{"formula": "a free-standing (011) film of 8 cation layers cut from polar orthorhombic (Pca21) HfO2", "case": "polar axis c, with 2 × (OH⁻ added on the positive face and H⁺ added on the negative face) per 37 Å² cell", "xc": "r²SCAN+rVV10", "remark": "not checked against measurements; it may have no barrier to the lower form; only metastable", "mean bond length of O bound to 2 cations (at the polarization's negative face) [Å]": 2.03, "mean Bader charge of O bound to 2 cations (at the polarization's negative face) [e]": -1.29, "mean bond length of O bound to 3 cations (at the polarization's negative face) [Å]": 2.14, "mean Bader charge of O bound to 3 cations (at the polarization's negative face) [e]": -1.33, "mean bond length of OH bound to 2 cations (at the polarization's negative face) [Å]": 2.21, "mean Bader charge of OH bound to 2 cations (at the polarization's negative face) [e]": -0.71}
{"formula": "a free-standing (100) film of 6 cation layers cut from polar orthorhombic (Pca21) ZrO2", "case": "polar axis c, with 1 H2O taken up on each face per 26 Å² cell", "xc": "r²SCAN+rVV10", "remark": "not checked against measurements", "mean bond length of O bound to 2 cations (at the surface) [Å]": 2.00, "mean Bader charge of O bound to 2 cations (at the surface) [e]": -1.24, "mean bond length of O bound to 3 cations (at the surface) [Å]": 2.15, "mean Bader charge of O bound to 3 cations (at the surface) [e]": -1.36, "mean bond length of OH bound to 2 cations (at the surface) [Å]": 2.17, "mean Bader charge of OH bound to 2 cations (at the surface) [e]": -0.68}
{"formula": "freestanding Hf0.5Zr0.5O2 membrane with (011) faces and 4 cation layers, derived from the polar oIII polymorph (Pca2_1)", "case": "polar axis along c, alternating Hf and Zr planes, 1 OH⁻ adsorbed on the positive surface and 1 H⁺ on the negative surface per 37 Å² cell", "xc": "r²SCAN+rVV10", "remark": "not checked against measurements", "mean bond length of O bound to 2 cations (at the polarization's negative face) [Å]": 2.04, "mean Bader charge of O bound to 2 cations (at the polarization's negative face) [e]": -1.30, "mean bond length of O bound to 3 cations (at the polarization's negative face) [Å]": 2.12, "mean Bader charge of O bound to 3 cations (at the polarization's negative face) [e]": -1.31, "mean bond length of OH bound to 2 cations (at the polarization's negative face) [Å]": 2.21, "mean Bader charge of OH bound to 2 cations (at the polarization's negative face) [e]": -0.71}
{"formula": "freestanding anatase (I41/amd) TiO2 (112) slab with 3 cation layers", "case": "before adsorption", "xc": "r²SCAN+rVV10", "remark": "not checked against measurements", "mean bond length of O bound to 2 cations (at the surface) [Å]": 1.84, "mean Bader charge of O bound to 2 cations (at the surface) [e]": -1.07, "mean bond length of O bound to 3 cations (at the surface) [Å]": 1.95, "mean Bader charge of O bound to 3 cations (at the surface) [e]": -1.15}
{"formula": "6-cation-layer free-standing (001) slab of C2/m θ-Al2O3", "case": "indexing cell 11.8 × 2.9 × 5.6 Å, biaxial strain: +2%, adsorbates: none", "xc": "r²SCAN+rVV10", "remark": "not checked against measurements", "mean bond length of O bound to 2 cations (at the surface) [Å]": 1.67, "mean Bader charge of O bound to 2 cations (at the surface) [e]": -1.61, "mean bond length of O bound to 3 cations (at the surface) [Å]": 1.85, "mean Bader charge of O bound to 3 cations (at the surface) [e]": -1.67}